r2SCAN run on Ta5Mn2 [C2/m, #12] finished: avg. NN distance at the Mn site (8 neighbors) = 2.679 Å
PBEsol run on Fe3Mn [P2/m, #10] finished: avg. NN distance at the Mn site (8 neighbors) = 2.416 Å
PBEsol run on Mn2TaNbO8 [P2, #3] finished: avg. NN distance at the Mn site (8 neighbors) = 2.273 Å
rev-vdW-DF2 run on MnTe3 [P2_1/m, #11] finished: avg. NN distance at the Mn site (8 neighbors) = 2.833 Å